Ta(CH3O)4(NH3) adsorbed on (10-11)-oriented ε-TaN terminated by nitrogen atoms
functional: rev-vdW-DF2
nearest surface N distance from adsorbate Ta: 2.20 Å
shortest bond between an Ta atom of the adsorbate and an Ta atom of the surface: 2.92 Å
nearest surface Ta distance from adsorbate O: 2.07 Å
longest Ta–O bond in the adsorbed species: 2.20 Å
longest C–O bond in the adsorbed species: 1.44 Å
Ta–N bond length in the adsorbate: 2.27 Å

Zn in place of one Si atom 5.0 Å below the Si/Ti-terminated TiSi(210) surface, axes b < c < a
functional: RPBE on rescaled rev-vdW-DF2 geometries
remark: the same calculation in rev-vdW-DF2 missed its lab check on pure metals
formation energy of substitutional Zn on the Si site (referenced to the elemental solids): 1.19 eV